crystal & space group & functional & PBEsol refractive index & Δn (PBEsol) & experiment \\
\hline
rhombohedral SbBr$_{3}$ (antimony tribromide) & R$\bar{3}$, #148 & PBEsol, on the structure from HSE06+D3, of the electrons alone & 2.180 & 0.244 & SbBr3 (orthorhombic): refractive index 1.74 (at 589 nm, 298 K); SbBr3 (phase not stated): size of the birefringence 0.05 (at 589 nm) \\
triclinic LaBr$_{4}$O$_{4}$Cl & P$\bar{1}$, #2 & PBEsol, on the structure from r2SCAN+rVV10, of the electrons alone, at long wavelengths & 2.180 & 0.909 & - \\
triclinic BiPSeS$_{3}$ & P$\bar{1}$, #2 & PBEsol, on the structure from r2SCAN+D4, of the electrons alone & 2.776 & 0.723 & - \\
cubic PdSiSe & P2$_{1}$3, #198 & PBEsol, on the structure from r2SCAN+rVV10, of the electrons alone, at long wavelengths & 5.384 & 0.000 & - \\
wadeite-type K2TiSi3O9 & - & PBEsol, on the structure from HSE06, of the electrons alone, at long wavelengths & 1.784 & 0.101 & - \\
BiPaO4 & I41/amd & PBEsol, on the structure from r2SCAN, of the electrons alone & 2.660 & 0.054 & - \\